Computed values

Crystal & Symmetry & Case & Functional & Formation energy from the elements [eV atom⁻¹] & experiment \\
\hline
ZnGeC & P21/c & - & r2SCAN & 0.09 & - \\
alpha-ThSi2-type lanthanum disilicide & - & - & r2SCAN & -0.70 & formation enthalpy -44.4 kcal/mol, or -0.642 eV/atom (298 K) \\
Cu9Si12CO32F6 & P-1 & - & r2SCAN+U+rVV10 & -2.36 & - \\
HfTi2O6 & P321, no. 150 & spin-unpolarized & r2SCAN+rVV10 & -3.52 & - \\
Pt3Se2 & Pnnm, no. 58 & - & r2SCAN+rVV10 & -0.31 & - \\
CrNi2Ir & P42/mmc, no. 131 & - & r2SCAN & -0.08 & - \\
perovskite CaMoO3 & - & - & vdW-DF3-opt2 & -2.60 & formation enthalpy -1238 kJ/mol \\
CaRu2Se5 & Pca21 & - & r2SCAN & -0.91 & - \\
Zr2WO7 & P1, no. 1 & - & r2SCAN+rVV10 & -3.02 & - \\
InZrN & P3m1 & - & r2SCAN & -1.28 & - \\
NbRuWTe6 & Pmn21 & - & r2SCAN+rVV10 & -0.32 & - \\
Mg3BiAs2P & P63mc, no. 186 & - & r2SCAN+rVV10 & -0.47 & - \\
Cs2Ag2CdAs2 & C2/m, no. 12 & - & r2SCAN+rVV10 & -0.34 & - \\
MnPt2AsF3 & P-1, no. 2 & - & r2SCAN+rVV10 & -1.69 & - \\
MgCr(CO3)2 & P-1, no. 2 & - & r2SCAN+U+rVV10 & -1.99 & - \\
CuGaO & P21/m & - & r2SCAN & -1.14 & - \\
RbSr2AsI2 & P-3m1, no. 164 & - & r2SCAN & -1.69 & - \\
FeAl2Ge & Cmcm, no. 63 & - & r2SCAN & -0.07 & - \\
Ti3O5 & C2/c & - & r2SCAN+U & -3.12 & Ti3O5 (C2/m): formation enthalpy -586.9 kcal/mol, or -3.181 eV/atom (298 K) \\
FeTiAsSe2 & P2/m, no. 10 & - & r2SCAN+rVV10 & -0.73 & - \\
CuIrO3 & P2/m, no. 10 & - & r2SCAN & -0.82 & - \\
Nd2PdPb & Pm & - & r2SCAN & -0.78 & - \\
ZnWSiN4 & R3m, no. 160 & - & r2SCAN & -0.36 & - \\
Cu3SnO5 & P21/c, no. 14 & - & r2SCAN+rVV10 & -1.14 & - \\